Simulation summary

When GeH4 [P21/c] is calculated with r2SCAN+D4, the theoretical band gap is 6.46 eV.

When monoclinic BiNa2S4Y [C2, No. 5] is calculated with HSE06 with spin-orbit coupling, the theoretical band gap is 0.56 eV.

When rhombohedral Sn2Ti3V3 [R32, No. 155] is calculated with r2SCAN, the theoretical band gap is 0.00 eV.

We ran r2SCANh on cubic C2N2Zn [P-43m, No. 215] and found that its theoretical band gap is 7.37 eV.